DFT results

- Al in place of Ge or Si at the interface of Si0.75Ge0.25 on Si(001), 1.69×10¹⁴ per cm²: r2SCAN meta-GGA (remark: the alloy is an ordered stand-in) segregation energy from bulk Si -0.18 eV, segregation energy from bulk Si0.75Ge0.25 0.04 eV, partitioning energy (bulk Si0.75Ge0.25 minus bulk Si) -0.22 eV
- Cu as an interstitial at the interface of In0.5Ga0.5P on GaAs(001), 0.78×10¹⁴ per cm²: r2SCAN meta-GGA segregation energy from bulk GaAs -0.21 eV, segregation energy from bulk In0.5Ga0.5P -0.04 eV
- NiSi(100)/Si(111) interface with interstitial H, 1.3×10¹⁴ per cm²: r2SCAN meta-GGA (remark: the contact is strongly strained; an idealized interface; this method failed its lab check) segregation energy from bulk Si -1.26 eV, segregation energy from bulk NiSi -0.54 eV, partitioning energy (bulk NiSi minus bulk Si) -0.72 eV
- Au(001)/InP(001) interface with Se on the P site, 0.72×10¹⁴ per cm²: r2SCAN meta-GGA (remark: the reference site may not be converged; an idealized interface; this method failed its lab check on Si and Ge) segregation energy from bulk InP -0.64 eV
- Al substituting for Si at the NiSi(212)/Si(001) interface, 1.69×10¹⁴ per cm²: HSE06 hybrid DFT (remark: a nearly equal site gives another shift; the contact is strongly strained; an idealized interface; the same calculation in r2SCAN failed its lab check) segregation energy from bulk Si -1.71 eV, segregation energy from bulk NiSi -0.20 eV, partitioning energy (bulk NiSi minus bulk Si) -1.51 eV
- Mo substituting for Ni at the NiSi0.5Ge0.5(010)/Si0.5Ge0.5(001) interface, 1.62×10¹⁴ per cm²: HSE06 hybrid DFT (remark: an idealized interface; the same calculation in r2SCAN failed its lab check) segregation energy from bulk NiSi0.5Ge0.5 -0.30 eV, change in the conduction-band Schottky barrier with dopant segregation (doped − undoped) 0.04 eV
- phosphorus substituted for arsenic at the interface of In0.25Ga0.75As grown on GaAs(001), 1.56×10¹⁴ per cm²: HSE06 hybrid DFT segregation energy from bulk GaAs -0.01 eV, segregation energy from bulk In0.25Ga0.75As 0.00 eV, energy change on moving the impurity from the interior of GaAs to the interior of In0.25Ga0.75As -0.01 eV, band offset shift (In0.25Ga0.75As − GaAs) 0.00 eV
- F interstitial at the interface between Ge and the Si(110) substrate, 0.8×10¹⁴ per cm²: r2SCAN meta-GGA segregation energy from bulk Si -0.01 eV, segregation energy from bulk Ge 0.16 eV
- S substituting for N at the HfN(111)/GaN(0001) interface, 0.71×10¹⁴ per cm²: r2SCAN meta-GGA (remark: the reference site may not be converged; an idealized interface; this method failed its lab check on Si and Ge) segregation energy from bulk GaN -0.19 eV, segregation energy from bulk HfN -1.34 eV
- S in place of As at the interface of Al0.5Ga0.5As on GaAs(001), 0.78×10¹⁴ per cm²: r2SCAN meta-GGA segregation energy from bulk GaAs -0.16 eV, segregation energy from bulk Al0.5Ga0.5As 0.01 eV
- N_C at the TiC(111)/4H-SiC(000-1) interface, 3.05×10¹⁴ per cm²: HSE06 hybrid DFT (remark: a lone dopant may differ; an idealized interface; the same calculation in r2SCAN failed its lab check on Si and Ge) segregation energy from bulk 4H-SiC -1.83 eV, segregation energy from bulk TiC 0.70 eV, impurity energy difference between bulk TiC and bulk 4H-SiC, E(TiC) − E(4H-SiC) -2.52 eV, change in the conduction-band Schottky barrier with dopant segregation (doped − undoped) 0.04 eV
- Pt_Ni at the A-type NiSi2(111)/Si(111) interface, 0.49×10¹⁴ per cm²: r2SCAN meta-GGA (remark: an idealized interface; this method failed its lab check) segregation energy from bulk NiSi2 -0.24 eV, change in the conduction-band Schottky barrier with dopant segregation (doped − undoped) 0.00 eV